Computed values

* tetragonal SnNa2BrI3 [I4mm], at 3 GPa: evGW0@PBEsol computed band gap 1.1 eV
* triclinic C10H20N6NiO8S2 [P-1], at 0.5 GPa: HSE06+D3(BJ) (remark: doubtful: the cell isn't fully relaxed) computed band gap 3.7 eV
* trigonal Al4Ga2P5As [P3m1]: B1WC computed band gap 2.1 eV
* trigonal Zn5Cd3S6Te2 [P3m1], +1.6% biaxial strain parallel to (0001): r²SCAN+D3(BJ)-ATM computed band gap 0.8 eV
* hexagonal GaAlNp [P6/mmm], +2.4% biaxial strain parallel to (0001): HISS computed band gap 0.0 eV
* orthorhombic Sr3GeO [Pnma]: hybrid DFT (HSE06) computed band gap 0.9 eV
* tetragonal MnWTi [I4mm]: hybrid DFT (HSE06) computed band gap 0.0 eV
* Mn3Ir [I4/mmm], -1.2% biaxial strain in the (001) plane: DFT-PBEsol computed band gap 0.0 eV; vs experiment: unstrained Mn3Ir (L12 (AuCu3 type), Pm-3m): band gap = 0 eV (metallic, no gap)
* Mg2TaN3 [C2/c], +1.5% uniaxial strain along [010]: hybrid DFT (HSE06) computed band gap 2.7 eV
* orthorhombic MgCu2Cl4 [Aem2], at 0.5 GPa: hybrid DFT (HSE06) computed band gap 2.9 eV
* monoclinic Sn2TiS4Se2 [Cm], in the ZrSn2S4Se2 lattice: CAM-B3LYP computed band gap 3.6 eV
* TiSeS4 [P2/m], -2.4% biaxial strain in the (100) plane: HSE06+D3 computed band gap 1.1 eV
* rhombohedral BeCd6S3Te4 [R3m], at 8 GPa: r²SCANh computed band gap 1.1 eV
* tetragonal VNbY2O8 [I-4m2], under biaxial strain of +1% in the (110) plane, other dimensions fixed: hybrid DFT (HSE06) computed band gap 5.0 eV
* monoclinic AlCu2Ni3 [C2/m]: hybrid DFT (HSE06) computed band gap 0.0 eV
* AuAg [P21/m]: HSEsol computed band gap 0.0 eV
* tetragonal Co2UP2 [P4/nmm]: DFT (r2SCAN) computed band gap 0.0 eV
* rhombohedral InLaS2 [R-3m], at 0.5 GPa: AM05 computed band gap 1.5 eV
* rhombohedral Ru3MnGe4 [R3]: hybrid DFT (HSE06) computed band gap 0.0 eV
* orthorhombic RuCr3V2Mn2 [Pmmm]: rMS-RPBEl (remark: doubtful) computed band gap 0.0 eV
* ZrTeFI [P1]: DFT (LDA) computed band gap 0.7 eV
* Sc2CoSiGe [C2/m]: hybrid DFT (HSE06) computed band gap 0.0 eV
* tetragonal Ag5FCl4 [I4/mmm], in the Ag5FBr4 lattice: B3LYP computed band gap 2.2 eV
* CaBi2S4 [R-3m]: MS1 computed band gap 1.5 eV
* tetragonal CaSr4O5 [I4/m]: B1WC computed band gap 4.7 eV
* NbPtCu4 [F-43m]: BLYP computed band gap 0.0 eV
* In2Ga3AlAs6 [C222], -1.5% biaxial strain in the (001) plane: Hartree-Fock computed band gap 6.9 eV
* rhombohedral HgCd3S4 [R3m], under biaxial strain of +3% in the (11-20) plane, other dimensions fixed: DFT (LDA) (remark: doubtful: the gap is so narrow that the bands may be crossed or inverted) computed band gap 0.1 eV
* triclinic AuRb2I3Br2 [P-1]: hybrid DFT (HSE06) computed band gap 0.7 eV
* rhombohedral VZrHfTe6 [R3]: r²SCAN+D3(BJ) computed band gap 0.0 eV
* orthorhombic tantalum pentoxide [Pmmn], uniaxially strained by +1% along [100]: hybrid DFT (HSE06) computed band gap 3.5 eV; vs experiment: unstrained Ta2O5 (phase not stated): band gap = 4.2 eV (300 K)
* triclinic IBr3 [P-1], at 3 GPa: rev-vdW-DF2 computed band gap 0.6 eV